Computed values

## MoGaO$_{4}$ (I4$_{1}$md, #109)
r2SCAN+U, quasi-harmonic to first order results
mean linear thermal expansion at 300 K by r2SCAN+U: 4.7 10⁻⁶/K
mean linear thermal expansion from 300 to 1000 K by r2SCAN+U: 6.0 10⁻⁶/K
mean Grüneisen parameter at 300 K by r2SCAN+U: 1.07
thermal pressure coefficient at 300 K by r2SCAN+U: 3.05 MPa/K

## TiCuO$_{3}$ (P$\bar{1}$, #2)
r2SCAN+U results
formation energy: -2.3 eV per atom